| Formula | Symmetry | System | Theory | Work function φ [eV] |
|---|---|---|---|---|
| RuCo4Ni2 | I4mm, No. 107 | (100) face, 3.8 Å film | BEEF-vdW | 4.62 |